Formula & Symmetry & Case & Functional & Remark & Result \\
\hline
adsorbed PH$_3$ on Al/Ir-terminated IrAl(110) & - & - & r2SCAN+rVV10//rev-vdW-DF2 & the same calculation in rev-vdW-DF2 missed its lab check & adsorption energy (negative if bound) -2.08 eV \\
Ir & Fm-3m & randomly placed interstitial B atoms, 5.8 per 100 lattice sites & PBEsol & - & typical distance from B to the nearest B 2.82 Å; typical distance from B to the nearest Ir 2.05 Å; typical distance from Ir to the nearest Ir 2.65 Å \\
reaction AlH$_2$(CF$_3$)(g) + e⁻ → AlH$_2$⁺(g) + CF$_3$⁻(g) + e⁻ & - & - & PBE0-D3(BJ)//ωB97X-D3(BJ) & not checked against measurements & thermochemical threshold energy at 0 K 8.87 eV \\
titanium nitride (TiN) & Fm-3m, No. 225 & [110] tensile deformation with full transverse and shear relaxation & r2SCAN & not checked against measurements; approximate; only a few wavevectors were tested & true stress at the first instability (by a soft phonon) 41.8 GPa; engineering tensile strain at the first instability 12.5 % \\
Al & Fm-3m, No. 225 & fully relaxed (110)[001] shear deformation & PBEsol & not checked against measurements; in r2SCAN an instability sets in before the peak & engineering shear strain at the peak stress 31.5 % \\
the gas-phase reaction PH2(iPr) → PH3 + propene & - & - & ωB97M-V//PBE0-D3(BJ) & not checked against measurements & reaction enthalpy at 298 K 91.0 kJ/mol; Gibbs energy of reaction at 298 K and 1 bar 46 kJ/mol; Gibbs energy of reaction at 500 K and 1 bar 15 kJ/mol; Gibbs energy of reaction at 700 K and 1 bar -15 kJ/mol \\
the gas-phase dissociative ionization e⁻ + Mo(MeCp)(CO)(NO) → Mo(MeCp)(NO)⁺ + CO + 2 e⁻ & - & - & r2SCAN-D4//ωB97X-D3(BJ) & not checked against measurements; the double hybrid and the other functionals disagree & thermochemical threshold energy at 0 K 8.60 eV \\
gas-phase dissociation Si(NMe2)(OEt) → Si(NMe2) + OEt & - & - & r2SCAN-D4//ωB97X-D3(BJ) & not checked against measurements; a structure keeps a stray imaginary mode & bond dissociation energy at 0 K 4.28 eV \\
short-circuited Au(111)/wurtzite AlN(0001)/Au(111) capacitor & - & thickness 8 cation planes, fcc-Au strained in plane to the ferroelectric, atomically sharp interfaces, monodomain, plane index increasing along P & r2SCAN+rVV10 & not checked against measurements; the electrode is strained by up to 6.6% & mean cation Bader charge in cation plane 1 2.42 e; mean cation Bader charge in cation plane 2 2.41 e; mean cation Bader charge in cation plane 3 2.41 e; mean cation Bader charge in cation plane 4 2.41 e; mean cation Bader charge in cation plane 5 2.41 e; mean cation Bader charge in cation plane 6 2.41 e \\
amorphous HfO$_2$ surface bearing 6.7 OH groups per nm² & - & reaction O-H* + Hf(NEtMe)4 → O-Hf(NEtMe)3* + HNEtMe (Hf(NEtMe)4 = tetrakis(ethylmethylamido)hafnium) at a full inhibitor layer of aniline (bound by aniline + OH* → C6H6N* + H2O; 4.2 per nm²), lateral cell area 1.19 nm², under 10 Pa of gas & transition-state theory on ωB97M-V//r2SCAN+rVV10 & not checked against measurements; a surface atom is drawn up, over an unknown barrier; an unconfirmed saddle; one patch of a glass that a learned potential made; with estimated vibrations & log10 of the reverse rate constant in s⁻¹ (250 °C) -0.4; log10 of the reaction probability per collision (250 °C) -22.7 \\
bare Ru(0001) & - & reaction C4H9S* → C4H8 + SH* at a full inhibitor layer of butanethiol (bound by BuSH → C4H9S* + ½ H2; 5.7 per nm²), 1.57 nm² cell & RPBE//r2SCAN+rVV10 & r2SCAN+rVV10 missed its lab check on layers' densities and losses; a lower path may exist & activation barrier 1.53 eV \\
clean (111) surface of copper & - & reaction C6H9* + H2 → hexyne + H* at a full inhibitor layer of 3-hexyne (bound by hexyne → C6H9* + ½ H2; 2.7 per nm²), lateral cell area 1.48 nm², under 10 Pa of gas & transition-state theory on rev-vdW-DF2//r2SCAN+rVV10 & r2SCAN+rVV10 missed its lab check on layers' densities and losses & Arrhenius activation energy of desorption of the gaseous product (250 °C) 1.25 eV; log10 of the rate constant of desorption of the gaseous product in s⁻¹ (250 °C) 7.1 \\